- Mo2Be3B2 (space group C2/m): DFT-r2SCAN ρ 6.11 g/cc, energy relative to competing phases 7 meV/atom, cohesive energy 5.35 eV per atom, N(EF) 0.25 per eV per atom
- Ti3P (space group P4_2/n): DFT-r2SCAN bulk modulus K 150 GPa
- Ca2NdNbO6 (space group P2_1/c): DFT-r2SCAN cell volume per atom 13.7 Å³ per atom
- BaSrMgTeO6 (space group F-43m): DFT-HSE06 formation energy -2.33 eV per atom
- TaFeB (space group Pnma), elements: metals: DFT-r2SCAN energy cost of the most favourable interchange of two atoms of different species 3.10 eV
- ordered Hg0.5Zn0.5O (space group R-3m): DFT-r2SCAN ρ 9.20 g/cc, energy relative to competing phases 58 meV/atom, cohesive energy 2.87 eV per atom
- Mg2CdS3 (space group Cc): r2SCAN+rVV10 DOS effective mass of electrons mde 0.26 m_0, density of states effective mass of holes mdh 3.41 m_0, closest approach in energy of the next band to the lowest conduction band in the vicinity of the CBM 1.46 eV, electron effective mass in the lightest direction 0.26 m_0, electron effective mass in the heaviest direction 0.27 m_0, abs(Ec↑ − Ec↓) 0.00 eV
- Th6MnTl2 (space group P-62m): DFT-r2SCAN ρ 11.73 g/cc, energy relative to competing phases 39 meV/atom, cohesive energy 4.86 eV per atom, N(EF) 0.94 per eV per atom
- Rh3Bi2Se2 (space group C2/m), (001) surface: DFT-r2SCAN work function 4.42 eV
- CdI2-type tin diselenide: rev-vdW-DF2 formation energy -0.34 eV per atom [measured: formation enthalpy = -124.7 kJ/mol (298 K)]
- Sc3Ni2 (space group P-1): DFT-r2SCAN net transport spin polarization along the majority-spin direction 0.00 %, smallest principal value of the plasma frequency tensor 1.61 eV, highest Drude plasma frequency along any direction 1.98 eV, resistivity scaling figure of merit ρ0 × λ 23.9 10⁻¹⁶ Ω m², ρλ figure of merit along the optimum axis 19.2 10⁻¹⁶ Ω m², product of bulk resistivity and mean free path along the least favourable axis 29.0 10⁻¹⁶ Ω m²
- Cu3Ir4O12 (space group Im-3), (411) surface: DFT-r2SCAN specific surface energy 1.44 J/m²